Computed values

We ran DFT-PBEsol on HfSc₂Zn₃ (P4/mmm) (remark: without LO-TO splitting) and found that its highest-frequency Γ mode without LO–TO splitting is 216 cm⁻¹. When C₅H₆N₂S₅ (P1̄) is calculated with r²SCAN+D3(BJ)-ATM (remark: without LO-TO splitting), the highest-frequency Γ mode without LO–TO splitting is 3359 cm⁻¹. When HgCd₄S₂Te₃ (R3m) is calculated with Stillinger-Weber (force field) (remark: without LO-TO splitting), the highest-frequency Γ mode without LO–TO splitting is 343 cm⁻¹. We ran PET-MAD-S 1.6 (machine-learned potential) on Ru₂As₃N (Pm) (remark: without LO-TO splitting) and found that its highest-frequency Γ mode without LO–TO splitting is 484 cm⁻¹. We ran PET-OMat-S (machine-learned potential) on MgAg₂SiSSe₃ (Cm) (remark: without LO-TO splitting) and found that its highest-frequency Γ mode without LO–TO splitting is 447 cm⁻¹. We ran DFT-HSE06 on ordered Ta₀.₅Nb₀.₅Sn₂ (I422) (remark: without LO-TO splitting) and found that its highest-frequency Γ mode without LO–TO splitting is 228 cm⁻¹. When Y₃MnO (P4/mbm) is calculated with DFT-PBEsol (remark: without LO-TO splitting), the highest-frequency Γ mode without LO–TO splitting is 389 cm⁻¹. We ran DFT-PBEsol on La3AuN3 (P4/mmm) (remark: without LO-TO splitting) and found that its highest-frequency Γ mode without LO–TO splitting is 599 cm⁻¹.